First-principles data

At the optB86b-vdW on r²SCAN geometries level, Zn migration by the vacancy mechanism in RuAl [Pm-3m] (on Al's site, paired with a vacancy of Al) (remark: not checked against measurements; a structure wasn't relaxed in its final electronic state; an upper bound; activation energies built on it missed their lab check) shows a migration barrier (in all three dimensions) of 3.11 eV and a top of the highest hop in which the guest moves (above the lowest guest-vacancy pair) of 3.08 eV.
According to PBEsol, B hopping between interstitial positions in α-GaN (path: the lowest for long-range travel within one plane, charge +3) (remark: not checked against measurements) has a migration barrier of 1.22 eV.
According to PBEsol, Co hopping between interstitial positions in diamond (C) (path: the lowest for long-range travel, charge +1) has a migration barrier of 1.00 eV.
At the RPBE on r²SCAN geometries level, W migration by the interstitial mechanism in NbN [P-6m2] (remark: not checked against measurements; a lower path may be missing) shows a migration barrier (along [001]) of 2.43 eV, a migration barrier (in all three dimensions) of 2.80 eV and a solution energy at the highest saddle (against bulk W) of 13.90 eV.
According to RPBE, an adatom of niobium on the C40 NbSi2(10-10) surface whose outermost layer is silicon (surface atoms displaced to the lowest-energy structure found in the as-cut cell) (remark: the same calculation in r2SCAN missed its lab check on pure metals' adatoms; its lowest form is Nb on Si's site plus Si adatom; a lower path may exist) has a migration barrier (across [010]) of 1.84 eV, an activation energy of diffusion, formation plus migration (across [010], stoichiometric crystal at 300 °C) of 3.19 eV and a saddle-point energy relative to the unreconstructed defect (across [010]) of 1.38 eV.
According to HSE06, diffusion of the interstitial H along the Σ7 (321)[-111] symmetric tilt grain boundary in diamond-cubic Si (in the -1 charge state) (remark: not checked against measurements; no finite-size charge correction) has a migration barrier (along [-111]) of 1.00 eV, a migration barrier (along [1-45]) of 1.00 eV and a migration barrier in the easiest direction minus the bulk's of 0.54 eV.
At the HSE06 on r²SCAN geometries level, Si hopping between interstitial positions in HfN [Fm-3m] (remark: not checked against measurements; a hybrid on so coarse a k-mesh is unreliable in a metal) shows a migration barrier (in all three dimensions) of 3.53 eV.
At the r2SCAN level, diffusion of the interstitial O along the Σ3 (112)[1-10] symmetric tilt grain boundary in L12 Al3Sc (remark: not checked against measurements) shows a migration barrier (along [1-10]) of 1.26 eV, a migration barrier (along [11-1]) of 1.70 eV, a migration barrier in the easiest direction minus the bulk's of 0.67 eV and a migration barrier in the easiest direction minus the bulk's, plus the segregation energy of -0.56 eV.
According to PBEsol, Na hopping between interstitial positions in monoclinic ZrO2 (path: the lowest for long-range travel within one plane, charge +1) (remark: not checked against measurements) has a migration barrier of 2.32 eV.
At the PBEsol level, substitutional Al on the Lu sublattice paired with a single Lu vacancy in LuAl2 [Fd-3m] (remark: the same calculation in r2SCAN missed its lab check on diffusion in compounds) shows a migration barrier of 1.19 eV and an activation energy of diffusion, formation plus migration (stoichiometric crystal at 300 °C) of 4.77 eV.
At the DD-r²SCAN level, F hopping between interstitial positions in c-BN (path: the lowest for long-range travel, charge +1) (remark: depends on the cell's size; not checked against measurements) shows a migration barrier of 1.64 eV, a migration volume (positive if pressure raises the barrier) of 2.7 Å³, a slope of the migration barrier with tensile biaxial strain in the (001) plane (minimum over orientations) of -159 meV/%, a slope of the migration barrier with tensile biaxial strain in the (001) plane (maximum over orientations) of -12 meV/%, a slope of the migration barrier with tensile strain under uniaxial stress along [110] (minimum over orientations) of -192 meV/% and a slope of the migration barrier with tensile strain under uniaxial stress along [110] (maximum over orientations) of 179 meV/%.
At the PBEsol level, Al SIA diffusion along the Σ3(111)[1-10] STGB of CsCl-type NiAl (remark: not checked against measurements; the defect's lowest form includes an antisite, and might come apart) shows a migration barrier (along [1-10]) of 1.42 eV, a migration barrier (along [11-2]) of 1.42 eV, a migration barrier in the easiest direction minus the bulk's of 1.09 eV and a migration barrier in the easiest direction minus the bulk's, plus the segregation energy of -2.99 eV.
According to PBEsol, Ag hopping between interstitial positions in monoclinic HfO2 (path: the lowest for long-range travel within one plane, charge +2) (remark: not checked against measurements) has a migration barrier of 2.71 eV.
According to PBEsol, vacancy-mediated Pt diffusion on the Ru sublattice in hcp Ru [P63/mmc] (path: the lowest for long-range travel within one plane) has a migration barrier of 2.55 eV.
At the PBEsol on r²SCAN geometries level, Al migration by the interstitial mechanism in NbC [Fm-3m] (remark: not checked against measurements; the ideal crystal is unstable in this method) shows a migration barrier (in all three dimensions) of 2.45 eV and a solution energy at the highest saddle (against bulk Al) of 9.49 eV.
According to r2SCAN, Li hopping between interstitial positions in ordered Hf0.5Zr0.5O2 [Pc] (an ordered alloy, path: the lowest for long-range travel along one line, charge +1) (remark: not checked against measurements) has a migration barrier of 1.19 eV.